## Al2GaInN4 [Ama2]
r²SCAN+rVV10 results
remark: doubtful: it includes the strain energy of another functional's geometry
energy relative to the I-4 ordering: 3.093 meV/atom

## Ag2W3 [Fmmm], biaxially strained by +1.2% in the (100) plane
EAM (force field) results
atomic volume: 17.0 Å³/atom

## BiAgO2 [Pmc2_1], biaxially strained by -2% in the (001) plane
HSE06@PBE results
computed energy band gap: 1.50 eV

## PbSnGe2 [P3m1]
r²SCAN results
remark: doubtful: it includes the strain energy of another functional's geometry
E_form: 0.15 eV per atom

## HfZr2S6 [P-3m1]
r²SCAN results
atomic volume: 20.3 Å³/atom

## zinc blende aluminum phosphide [F-43m], biaxially strained by +1% in the (111) plane
PBEsol results
atomic volume: 20.8 Å³/atom

## Hf5ZrN6 [P-6m2], at 8 GPa
AM05 results
atomic volume: 11.2 Å³/atom

## lithium hexafluoromanganate(IV) [P-3m1], +2% biaxial strain parallel to (0001), zero out-of-plane strain
PBEsol results
computed energy band gap: 2.20 eV